Calculated properties

We ran vdW-DF-cx on Pb2ZrTiO6 [Pmm2, #25] and found that its E_f is -2.64 eV per atom.
We ran GFN1-xTB (tight binding) on WMo3S7Se [P3m1, #156] (remark: doubtful: it relaxed to a cell whose proportions differ from the given one's by over 8%) and found that its volume is 17.8 Å3/atom.
When Ag2Sb [P4/nmm, #129] is calculated with DFT-PBEsol, the volume is 20.2 Å3/atom.
When TiNbGe2 [Amm2] (+1.5% biaxial strain in the (100) plane) is calculated with DFT (LDA), the theoretical electronic band gap is 0.00 eV.